{"compound": "Dy3Ni13B2", "space_group": "P6/mmm, hexagonal", "method": "r2SCAN", "Dy root mean square displacement (1D RMSD) at 298 K [Å]": 0.077, "Ni root mean square displacement (1D RMSD) at 298 K [Å]": 0.074, "B root mean square displacement (1D RMSD) at 298 K [Å]": 0.075}
{"compound": "Mn2ZrSnO6", "space_group": "R3, rhombohedral", "method": "r2SCAN+U", "Mn root mean square displacement (1D RMSD) at 298 K [Å]": 0.080, "Zr root mean square displacement (1D RMSD) at 298 K [Å]": 0.060, "Sn root mean square displacement (1D RMSD) at 298 K [Å]": 0.056, "O root mean square displacement (1D RMSD) at 298 K [Å]": 0.079}
{"compound": "chalcopyrite Ga2SbAs", "method": "r2SCAN+rVV10", "Ga root mean square displacement (1D RMSD) at 298 K [Å]": 0.100, "Sb root mean square displacement (1D RMSD) at 298 K [Å]": 0.092, "As root mean square displacement (1D RMSD) at 298 K [Å]": 0.090}
{"compound": "Na2ZrSe3", "space_group": "C2/m, monoclinic", "method": "r2SCAN", "Na root mean square displacement (1D RMSD) at 298 K [Å]": 0.144, "Zr root mean square displacement (1D RMSD) at 298 K [Å]": 0.104, "Se root mean square displacement (1D RMSD) at 298 K [Å]": 0.100}
{"compound": "CsZn4As3", "space_group": "P4/mmm", "method": "r2SCAN", "Cs root mean square displacement (1D RMSD) at 298 K [Å]": 0.149, "Zn root mean square displacement (1D RMSD) at 298 K [Å]": 0.131, "As root mean square displacement (1D RMSD) at 298 K [Å]": 0.115}
{"compound": "Sr2Mn2O5", "space_group": "Pbam, orthorhombic", "method": "r2SCAN+U", "Sr root mean square displacement (1D RMSD) at 298 K [Å]": 0.074, "Mn root mean square displacement (1D RMSD) at 298 K [Å]": 0.058, "O root mean square displacement (1D RMSD) at 298 K [Å]": 0.084}
{"compound": "GaF3", "space_group": "Cmcm, orthorhombic", "method": "r2SCAN", "Ga root mean square displacement (1D RMSD) at 298 K [Å]": 0.072, "F root mean square displacement (1D RMSD) at 298 K [Å]": 0.103}
{"compound": "antifluorite Mg2Pb", "method": "r2SCAN", "Mg root mean square displacement (1D RMSD) at 298 K [Å]": 0.119, "Pb root mean square displacement (1D RMSD) at 298 K [Å]": 0.102}
{"compound": "Tl5Se2I", "space_group": "I4/mcm, tetragonal", "method": "r2SCAN+rVV10", "Tl root mean square displacement (1D RMSD) at 298 K [Å]": 0.172, "Se root mean square displacement (1D RMSD) at 298 K [Å]": 0.156, "I root mean square displacement (1D RMSD) at 298 K [Å]": 0.161}
{"compound": "MoB3", "space_group": "R-3m, rhombohedral", "method": "r2SCAN", "Mo root mean square displacement (1D RMSD) at 298 K [Å]": 0.043, "B root mean square displacement (1D RMSD) at 298 K [Å]": 0.059}
{"compound": "CaCu2Si2", "space_group": "I4/mmm, tetragonal", "method": "r2SCAN", "Ca root mean square displacement (1D RMSD) at 298 K [Å]": 0.081, "Cu root mean square displacement (1D RMSD) at 298 K [Å]": 0.089, "Si root mean square displacement (1D RMSD) at 298 K [Å]": 0.078}
{"compound": "Ca2InVO6", "space_group": "P21/c", "method": "r2SCAN", "Ca root mean square displacement (1D RMSD) at 298 K [Å]": 0.088, "In root mean square displacement (1D RMSD) at 298 K [Å]": 0.063, "V root mean square displacement (1D RMSD) at 298 K [Å]": 0.067, "O root mean square displacement (1D RMSD) at 298 K [Å]": 0.084}
{"compound": "double perovskite Sr2FeSbO6", "space_group": "P2_1/c, monoclinic", "method": "r2SCAN+U", "Sr root mean square displacement (1D RMSD) at 298 K [Å]": 0.082, "Fe root mean square displacement (1D RMSD) at 298 K [Å]": 0.062, "Sb root mean square displacement (1D RMSD) at 298 K [Å]": 0.051, "O root mean square displacement (1D RMSD) at 298 K [Å]": 0.091}
{"compound": "Yb2RuH6", "space_group": "Fm-3m", "method": "r2SCAN", "Yb root mean square displacement (1D RMSD) at 298 K [Å]": 0.085, "Ru root mean square displacement (1D RMSD) at 298 K [Å]": 0.068, "H root mean square displacement (1D RMSD) at 298 K [Å]": 0.154}
{"compound": "Fe2(HPO3)3", "space_group": "P6_3/m, hexagonal", "method": "r2SCAN+U", "Fe root mean square displacement (1D RMSD) at 298 K [Å]": 0.104, "H root mean square displacement (1D RMSD) at 298 K [Å]": 0.174, "P root mean square displacement (1D RMSD) at 298 K [Å]": 0.098, "O root mean square displacement (1D RMSD) at 298 K [Å]": 0.125}
{"compound": "Cs4K2CuSi2O8", "space_group": "P42/mnm", "method": "r2SCAN", "Cs root mean square displacement (1D RMSD) at 298 K [Å]": 0.140, "K root mean square displacement (1D RMSD) at 298 K [Å]": 0.129, "Cu root mean square displacement (1D RMSD) at 298 K [Å]": 0.110, "Si root mean square displacement (1D RMSD) at 298 K [Å]": 0.100, "O root mean square displacement (1D RMSD) at 298 K [Å]": 0.130}
{"compound": "Ti2VO4", "space_group": "Fdd2, orthorhombic", "method": "r2SCAN+U", "Ti root mean square displacement (1D RMSD) at 298 K [Å]": 0.063, "V root mean square displacement (1D RMSD) at 298 K [Å]": 0.062, "O root mean square displacement (1D RMSD) at 298 K [Å]": 0.071}
{"compound": "Ba2PtTiO6", "space_group": "Fm-3m, cubic", "method": "r2SCAN", "Ba root mean square displacement (1D RMSD) at 298 K [Å]": 0.069, "Pt root mean square displacement (1D RMSD) at 298 K [Å]": 0.046, "Ti root mean square displacement (1D RMSD) at 298 K [Å]": 0.063, "O root mean square displacement (1D RMSD) at 298 K [Å]": 0.077}
{"compound": "Cu2In2TeS3", "space_group": "C2, monoclinic", "method": "r2SCAN", "Cu root mean square displacement (1D RMSD) at 298 K [Å]": 0.133, "In root mean square displacement (1D RMSD) at 298 K [Å]": 0.108, "Te root mean square displacement (1D RMSD) at 298 K [Å]": 0.103, "S root mean square displacement (1D RMSD) at 298 K [Å]": 0.103}
{"compound": "Y2Fe2Si2C", "space_group": "C2/m", "method": "r2SCAN", "Y root mean square displacement (1D RMSD) at 298 K [Å]": 0.068, "Fe root mean square displacement (1D RMSD) at 298 K [Å]": 0.064, "Si root mean square displacement (1D RMSD) at 298 K [Å]": 0.072, "C root mean square displacement (1D RMSD) at 298 K [Å]": 0.074}
{"compound": "Ba2Si", "space_group": "Pnma, orthorhombic", "method": "r2SCAN", "Ba root mean square displacement (1D RMSD) at 298 K [Å]": 0.145, "Si root mean square displacement (1D RMSD) at 298 K [Å]": 0.138}
{"compound": "dmitryivanovite (CaAl2O4)", "method": "r2SCAN", "Ca root mean square displacement (1D RMSD) at 298 K [Å]": 0.093, "Al root mean square displacement (1D RMSD) at 298 K [Å]": 0.071, "O root mean square displacement (1D RMSD) at 298 K [Å]": 0.092}
{"compound": "SrMn2F6", "space_group": "C2/m, monoclinic", "method": "r2SCAN+U", "Sr root mean square displacement (1D RMSD) at 298 K [Å]": 0.128, "Mn root mean square displacement (1D RMSD) at 298 K [Å]": 0.106, "F root mean square displacement (1D RMSD) at 298 K [Å]": 0.152}
{"compound": "4H-SiC", "method": "r2SCAN", "Si root mean square displacement (1D RMSD) at 298 K [Å]": 0.049, "C root mean square displacement (1D RMSD) at 298 K [Å]": 0.054}